Simulation summary

When the etch step (*O)2SiF2 + PF5(g) → (*O)SiF3 + *OPF4 (PF5 breaking the Si-O back bond; once the site has reacted with 1 HF) on α-cristobalite SiO<sub>2</sub>(101) at a single-silanol coverage of 4.9 groups/nm² (1.63 nm² supercell) is calculated with rev-vdW-DF2//r2SCAN+rVV10 (remark: r2SCAN+rVV10 missed its lab check on barriers; a barrierless path may exist), the activation barrier (from the adsorbed state) is 1.55 eV, the transition-state energy (relative to the separated reactants) is 1.30 eV, the reverse barrier is 0.85 eV and the overall barrier (largest rise from any state to a later one) is 1.55 eV. When the reaction H2Se(g) → SeH* + H* (dissociative adsorption) at the two atoms of one dimer (bare Si and bare Si) on otherwise Cl-covered Si(001)-2×1 (2.36 nm² cell) is calculated with RPBE//r2SCAN+rVV10 (remark: r2SCAN+rVV10 missed its lab check on barriers), the activation barrier (from the adsorbed state) is 0.12 eV, the transition-state energy (relative to the separated reactants) is -0.50 eV and the reverse barrier is 1.65 eV.